Calculated properties

With HSE06, we obtain for La3Ge3Cl2 (C2/m, monoclinic) (crystal structure from r²SCAN, cell edges b, c, a in order of increasing length) (remark: without dispersion, so weakly bound layers or chains may lie too far apart) a ratio λ/⟨σ⟩ of mean free path to direction-averaged conductivity (constant λ) of 52.1 ×10⁻¹⁶ Ω m².
With TASK, we obtain for Nb2SnC MAX phase (remark: not checked against measurements) a resistivity–mean free path product for transport along a, constant-λ approximation of 9.81 ×10⁻¹⁶ Ω m², a (ρ₀λ)_c, constant mean free path of 17.8 ×10⁻¹⁶ Ω m² and a direction-averaged ρ₀λ product (constant mean free path approximation) of 11.5 ×10⁻¹⁶ Ω m².
With HSE06, we obtain for CaIn (Pm-3m, cubic) (r2SCAN-optimized geometry) (remark: the lattice has imaginary phonons at 295 K in one or more functionals) a ρ₀ × λ, isotropic constant electron mean free path of 12.4 ×10⁻¹⁶ Ω m².
With PBEsol, we obtain for Hf6PtAl2 (P-62m, hexagonal) (r2SCAN-optimized geometry) a resistivity–mean free path product for transport along a, constant-λ approximation of 34.7 ×10⁻¹⁶ Ω m², a (ρ₀λ)_c, constant mean free path of 6.18 ×10⁻¹⁶ Ω m² and a ratio λ/⟨σ⟩ of mean free path to direction-averaged conductivity (constant λ) of 13.7 ×10⁻¹⁶ Ω m².
Calculations on SrSn4 (Cmcm, orthorhombic) (r²SCAN geometry, a < c < b setting) with r2SCAN yield a resistivity–mean free path product for transport along a, constant-λ approximation of 11.8 ×10⁻¹⁶ Ω m², a (ρ₀λ)_b, constant mean free path of 16.3 ×10⁻¹⁶ Ω m², a (ρ₀λ)_c, constant mean free path of 17.1 ×10⁻¹⁶ Ω m² and a ratio λ/⟨σ⟩ of mean free path to direction-averaged conductivity (constant λ) of 14.7 ×10⁻¹⁶ Ω m².
With HSE06, we obtain for TiB (Pnma) (r2SCAN structure, axes b < c < a) a resistivity–mean free path product for transport along a, constant-λ approximation of 19.6 ×10⁻¹⁶ Ω m², a (ρ₀λ)_b, constant mean free path of 5.92 ×10⁻¹⁶ Ω m², a (ρ₀λ)_c, constant mean free path of 16.7 ×10⁻¹⁶ Ω m² and a ratio λ/⟨σ⟩ of mean free path to direction-averaged conductivity (constant λ) of 10.7 ×10⁻¹⁶ Ω m².
Calculations on Mg (Im-3m, cubic) (r2SCAN-optimized geometry) with r2SCAN (remark: the lattice has imaginary phonons at 295 K in one or more functionals) yield a ρ₀ × λ, isotropic constant electron mean free path of 9.10 ×10⁻¹⁶ Ω m².
With r2SCAN with spin–orbit coupling, we obtain for SrAu3In3 (Pmmn, orthorhombic) (relaxed using the r2SCAN functional, a the shortest axis and c the longest) a resistivity–mean free path product for transport along a, constant-λ approximation of 14.5 ×10⁻¹⁶ Ω m², a (ρ₀λ)_b, constant mean free path of 20.0 ×10⁻¹⁶ Ω m², a (ρ₀λ)_c, constant mean free path of 27.3 ×10⁻¹⁶ Ω m² and a ratio λ/⟨σ⟩ of mean free path to direction-averaged conductivity (constant λ) of 19.3 ×10⁻¹⁶ Ω m².
With LAK, we obtain for Pt13In9 (C2/m, monoclinic) (crystal structure from r²SCAN, cell edges b, c, a in order of increasing length) a ratio λ/⟨σ⟩ of mean free path to direction-averaged conductivity (constant λ) of 22.0 ×10⁻¹⁶ Ω m².
Calculations on B20 ReSi (r2SCAN-optimized geometry) with LAK yield a ρ₀ × λ, isotropic constant electron mean free path of 13.1 ×10⁻¹⁶ Ω m².
With r2SCAN, we obtain for Ta2NiS5 (Cmcm, orthorhombic) (relaxed using the r2SCAN functional, a the shortest axis and c the longest) (remark: without dispersion, so weakly bound layers or chains may lie too far apart; its Fermi surface is small, so slight doping could change this greatly; it has a gap, or nearly one, in some functional, so may be no metal) a resistivity–mean free path product for transport along a, constant-λ approximation of 145 ×10⁻¹⁶ Ω m², a (ρ₀λ)_b, constant mean free path of 3080 ×10⁻¹⁶ Ω m², a (ρ₀λ)_c, constant mean free path of 826 ×10⁻¹⁶ Ω m² and a ratio λ/⟨σ⟩ of mean free path to direction-averaged conductivity (constant λ) of 356 ×10⁻¹⁶ Ω m².
With r2SCAN with spin–orbit coupling, we obtain for D0a NbNi3 (r²SCAN geometry, a < c < b setting) a resistivity–mean free path product for transport along a, constant-λ approximation of 12.1 ×10⁻¹⁶ Ω m², a (ρ₀λ)_b, constant mean free path of 10.6 ×10⁻¹⁶ Ω m², a (ρ₀λ)_c, constant mean free path of 23.4 ×10⁻¹⁶ Ω m² and a ratio λ/⟨σ⟩ of mean free path to direction-averaged conductivity (constant λ) of 13.7 ×10⁻¹⁶ Ω m².